DFT results

Formula & Symmetry & Functional & d$_{NN}$(Cd–Ga) [Å] & d$_{NN}$(Er–Ga) [Å] \\
\hline
ErCdGa & P-62m & DFT (r2SCAN) & 2.73 & 3.04 \\